Simulation summary

Q: What does HSE06 hybrid DFT give for monoclinic HgO4Tl8 (space group C2/m, monoclinic)?
A: The calculated band gap Eg is 0.11 eV.

Task: estimate the HSE06 hybrid DFT result for chalcopyrite As2GaIn.
Answer: calculated band gap Eg 0.86 eV
Experimentally, Ga0.5In0.5As (alloy, F-43m) has a band gap of 0.81 eV.

Q: What does r2SCAN meta-GGA give for tetragonal AlGa2Ta (space group I-4m2, tetragonal)?
A: The calculated band gap Eg is 0.00 eV.

Q: What does r2SCAN meta-GGA give for trigonal As2F9Tl3 (space group P-3m1, trigonal)?
A: The calculated band gap Eg is 2.80 eV.